Calculated properties

According to GGA-PBEsol, VReB4 (space group P-6m2, No. 187) has a ΔE_f of -0.41 eV atom⁻¹.